Task: estimate the ωB97M-V/C-PCM//B3LYP-D4 result for HF-induced Si–C bond scission in Si(OH)3–CH3 (low-k OSG cluster model) in water (associative attack at 1 molar etchant, with 4 more water molecules included explicitly) (remark: this method missed its lab check).
Answer: Gibbs energy barrier at 25 °C (largest rise from the reactants or any minimum reached first) 172.3 kJ/mol and log10 of the Eyring rate per bond in s⁻¹ (25 °C, 1 mol/L of etchant) -17.4

Task: estimate the r2SCAN on HSE06 geometries result for the Sc–Hf complex (ScAl–HfAl) in AlN (charge 0, spin 1/2, about C1 symmetry, nucleus: Al with 4 N at 1.88 to 1.89 Å, 5.32 Å from the atom with the most spin) (remark: the isotropic part lacks core polarization).
Answer: isotropic ²⁷Al hyperfine coupling a 19.7 MHz and axial ²⁷Al hyperfine coupling b (A∥ = a + 2b) 0.92 MHz

Task: estimate the r2SCAN+rVV10 result for RuCp2 adsorbed on hydroxylated tetragonal SrTiO3(001), SrO-ended, with 3.3 OH that bridge two Sr and 3.3 lattice OH per nm² (coverage 0.83 per nm², intact) (remark: the real surface's reconstruction is left out; the surface is metastable, as it has a lower form).
Answer: net Bader charge on the adsorbate -0.04 e and vacuum level shift on adsorption -0.02 eV

Q: What does r2SCAN meta-GGA give for an O atom (bonded to 3 Ga; 3.98 Å from the defect) at an O vacancy (charge 0; the missing O was bonded to 3 Ga; nearest metals Ga at 1.4 Å, Ga at 1.5 Å, Ga at 2.8 Å, Ga at 3.4 Å and Ga at 3.6 Å) in amorphous Ga-Zn oxide (Ga:Zn = 2:1) (remark: such values missed their lab check; a learned potential made the glass; includes a lasting rearrangement of the glass)?
A: The quadrupole coupling C_Q of ¹⁷O is 5.49 MHz and the field-gradient asymmetry η is 0.25.

Q: What does ωB97M-V/SMD//B3LYP-D4 give for Ge-N scission by HCl at an oxidized Ge nitride surface (aqueous, cluster model GeF3-NHGe(OH)3) (associative mechanism, 3 additional explicit waters, preformed etchant complex at 1 mol/L) (remark: this method missed its lab check; the change with temperature is unreliable; rough, as its top isn't a saddle)?
A: The Gibbs energy barrier at 80 °C (largest rise from the reactants or any minimum reached first) is 52.8 kJ/mol and the log10 of the Eyring rate per bond in s⁻¹ (80 °C, 1 mol/L of preassociated etchant) is 5.1.

Q: What does r2SCAN meta-GGA give for an In atom (bonded to 6 O; 3.53 Å from the defect) at interstitial H (charge -1; as a hydroxyl; nearest metals Ga at 2.4 Å, Ga at 2.5 Å, In at 3.1 Å, Ga at 3.3 Å and Ga at 3.3 Å) in amorphous indium gallium zinc oxide with an atomic ratio of In:Ga:Zn = 1:2:1 (remark: not checked against measurements; a learned potential made the glass; metals trap two of the electrons, and in HSE06 such forms are almost never as stable as charge +1; includes a lasting rearrangement of the glass; without the cell's charged background, about 0.2 eV higher per unit of positive charge; with the core hole its sign may differ)?
A: The initial-state In 1s binding-energy shift (relative to its element's mean in the defect-free film) is 0.41 eV and the initial-state In 1s binding-energy shift (relative to the same atom without the defect) is -0.07 eV.

Q: What does ωB97M-V//ωB97X-D3(BJ) give for the product complex of the gas-phase abstraction Ti(CH3)2Cp2 + O → Ti(CH2)(CH3)Cp2 + OH (triplet multiplicity) (remark: not checked against measurements)?
A: The enthalpy at 298 K relative to the separated reactants is -43.9 kJ/mol.

Q: What does DFT (PBEsol) give for the band of the skeletal bend at N bonded to two C and Si (mixed with the rock of CH3 bonded to C; one mode per cell) at the reacting site after the step O-SiMe3* + SiH2(NEt2)2 → O-SiH2(NEt2)* + SiMe3(NEt2) (earlier: SiMe3(NMe2) binds at O-H and loses NMe2 as HNMe2) on (101)-oriented alpha-cristobalite SiO2 with 4.9 Q3 Si-OH surface sites per nm² (slab model with a cell area of 1.6 nm²) (remark: not checked against measurements; the product may have lower forms; less sure, as it couples to atoms that were held)?
A: The infrared intensity (per cell, field normal to the surface) is 19 km/mol.

Task: estimate the DFT (PBEsol) result for a single Ti adatom on Re(0001) (remark: the same calculation in r2SCAN+rVV10 missed its lab check on metal adatoms).
Answer: adsorption energy from the free atom (negative if bound) -6.070 eV

Q: What does r2SCAN on HSE06 geometries give for Ga on Ge's site next to Si on Ge's site in rutile GeO2 (space group P42/mnm) (charge +1, spin 1, about Cs symmetry, nucleus: O with 1 Si at 1.83 Å and 2 Ge at 1.92 Å, 4.86 Å from the atom with the most spin, mean of 2 alike) (remark: in a test radical the isotropic part was over 25% off the all-electron value)?
A: The isotropic ¹⁷O hyperfine coupling a is -6.47 MHz and the axial ¹⁷O hyperfine coupling b (A∥ = a + 2b) is -6.93 MHz.

Task: estimate the optB88-vdW//rev-vdW-DF2 result for NH3_ad on the iridium (211) facet already bearing Cp ligands at a surface density of 1.6 nm⁻² (periodic surface cell of 1.82 square nanometres) (remark: the same calculation in rev-vdW-DF2 missed its lab check on clean surfaces).
Answer: adsorption energy (negative if bound) -1.16 eV

Task: estimate the r2SCAN+rVV10 result for the reaction O-H* + GaMe3 → O-GaMe2* + CH4 (first ligand exchange) on hydroxylated monoclinic HfO2(-111), with 2.3 terminal OH, 2.3 bridging OH and 2.3 H2O per nm² (1.31 nm² cell).
Answer: H-C distance at the transition state (a bond that the reaction forms) 1.36 Å, Ga-O distance at the transition state (a bond that the reaction forms) 3.03 Å, O-H distance at the transition state (a bond that the reaction breaks) 1.29 Å, Ga-C distance at the transition state (a bond that the reaction breaks) 2.17 Å and lower bound on the transition state's imaginary frequency 1014 cm-1

Task: estimate the RPBE//rev-vdW-DF2 result for MoCl4 (g) + 2 BH3 (g) = Mo (s) + 2 BHCl2 (g) + 2 H2 (g) (remark: this method missed its lab check, putting depositions too far uphill).
Answer: electronic reaction energy -2.54 eV, reaction free energy with each gas at 1 bar (200 °C) -3.02 eV, reaction free energy with each gas at 1 bar (300 °C) -3.10 eV and reaction free energy with each gas at 1 bar (400 °C) -3.18 eV

Q: What does HSE06 hybrid DFT give for a Ni dopant on a Si site (NiSi) in Si2N2O (space group No. 36) (charge 0, spin 2, about C1 symmetry, nucleus: Ni with 1 O at 1.77 Å and 3 N at 1.84 to 1.90 Å, part of the defect and with the most spin) (remark: transition-metal guests' couplings missed their lab check; much of the isotropic part may be the PAW potential's error; the orbital term is left out, and may be large)?
A: The principal ⁶¹Ni hyperfine value (smallest in size) is 37.4 MHz, the principal ⁶¹Ni hyperfine value (middle in size) is 45.9 MHz, the principal ⁶¹Ni hyperfine value (largest in size) is 68.7 MHz and the core-polarization part of the isotropic ⁶¹Ni hyperfine coupling is 46.8 MHz.

Q: What does DD-RSH-CAM give for interstitial Pd in Ta3N5 (space group Cmcm) (remark: a lower state may be missing; a charge may not be stable; this method missed its lab check on levels)?
A: The zero phonon line (hole capture at charge +1) is 1.30 eV, the relaxation energy (hole capture at charge +1) is 0.83 eV, the mean phonon energy (hole capture at charge +1) is 48 meV, the lower bound on the Huang Rhys factor (hole capture at charge +1) is 17.2 and the classical barrier to nonradiative capture (hole capture at charge +1) is 0.07 eV.

Q: What does DD-PBE0 on HSE06 geometries give for the Si–Ge complex (SiZr–GeZr) in monoclinic ZrO2 (charge +1, spin 1/2, about C1 symmetry, nucleus: Zr with 7 O at 2.00 to 2.44 Å, 2.12 Å from the atom with the most spin)?
A: The quadrupole coupling eQVzz/h of ⁹¹Zr is 40.8 MHz and the net spin on the atom (in its Voronoi cell) is -0.015 electrons.

Q: What does r2SCAN meta-GGA give for the F–P complex (F_i–P_Si) in zinc blende SiGe (an ordered alloy, charge 0, Cs symmetry, local vibrational mode: the 4th highest of 7, in a phonon gap)?
A: The share of the mode's kinetic energy (on the defect's P) is 0.74, the share of the mode's kinetic energy (on a Ge 2.46 Å from the defect's P) is 0.06, the share of the mode's kinetic energy (on a Ge 2.44 Å from the defect's P) is 0.02 and the angle of the motion from a ⟨111⟩ direction (for the defect's P) is 21 degrees.

Task: estimate the r2SCAN+rVV10 result for one NH3 molecule in amorphous Si40O70 (SiOₓ, x = 1.75) (at one cell's bottleneck, in a ring of 8 Si and 8 O atoms, centred 2.12 Å from the nearest atom of the undisturbed glass, closest contact H to O 2.26 Å) (remark: the glass is a bond-switching model).
Answer: length of the hop over the barrier 2.6 Å, largest net move of an atom of the glass in the hop over the barrier 0.7 Å, barrier of that single hop from its shallower side (at coarser settings) 0.10 eV and barrier of that single hop from its deeper side (at coarser settings) 1.12 eV

Q: What does HSE06 hybrid DFT give for Bi on Y's site in cubic Y2O3 (space group Ia-3) (on the Y site with 6 O neighbours at a mean 2.28 Å, net spin 0 μB at charge +2 and 1 μB at charge +1) (remark: one charge is never the lowest (negative U); the host also self-traps holes; such energies were too low in their lab check)?
A: The vertical emission energy if radiative (hole capture at charge +1) is 0.66 eV and the vertical photoionization energy (hole release from charge +2) is 3.33 eV.

Task: estimate the r2SCAN+rVV10 on rescaled rev-vdW-DF2 geometries result for inward diffusion of Cl at the Al-terminated γ-TiAl(110) surface (indices of the four-atom cell, 1.5 Cl atoms/nm², from its most stable site up to 2.15 Å deep to that 2.15 to 5 Å deep) (remark: not checked against measurements; the slab may have a lower magnetic state; metastable, as a structure with a displaced host atom lies lower; a lower minimum on the outer side makes the barrier from there higher; the saddle leads to a state with a displaced host atom).
Answer: overall barrier (without zero-point energy) 2.00 eV

Task: estimate the r2SCAN+rVV10 on rescaled r2SCAN geometries result for one B atom captured by the Zr monovacancy in ZrN (space group No. 225) (B neighboring 3 N, incl. Zr vacancy formation, μ_B from B2H6 with H2 as product, μ_Zr from pure Zr) (remark: not checked against measurements).
Answer: solution energy (without zero-point energy) 4.98 eV and solution energy (with zero-point energy from r2SCAN) 4.67 eV

Q: What does r2SCAN on HSE06 geometries give for the N–N complex (NO–NO) in zircon-type ZrSiO4 (charge +1, spin 1/2, about C1 symmetry, nucleus: Zr with 7 O at 2.10 to 2.29 Å and 1 N at 2.43 Å, 3.3 Å from the atom with the most spin) (remark: a lower, rearranged state exists; the isotropic part is numerically unsure by about 3 MHz; the isotropic part lacks core polarization; in a test radical the isotropic part was over 25% off the all-electron value)?
A: The isotropic ⁹¹Zr hyperfine coupling a is -25.6 MHz.

Task: estimate the DD-PBE0 on HSE06 geometries result for the Ge–Au complex (GeSi–AuSi) in Si (charge +1, spin 1, about Cs symmetry, nucleus: Au with 3 Si at 2.43 Å and 1 Ge at 2.57 Å, part of the defect and with the most spin) (remark: transition-metal guests' couplings missed their lab check; the ground state is unsure; the orbital term is left out, and may be large).
Answer: isotropic ¹⁹⁷Au hyperfine coupling a -29.9 MHz and axial ¹⁹⁷Au hyperfine coupling b (A∥ = a + 2b) -9.05 MHz

Task: estimate the DFT (PBEsol) result for a free-standing (111) nanofilm (thickness 3 nm) of Ni (space group No. 225) (thickness of 15 atomic planes) (remark: not checked against measurements).
Answer: excess energy over the bulk crystal (0 K) 0.099 eV/atom and excess energy per nominal surface area (0 K) 2.30 J/m²